Task: estimate the GFN1-xTB (tight binding) result for Ni<sub>4</sub>CoSi<sub>10</sub> (No. 139).
Answer: V/N 15 A^3/atom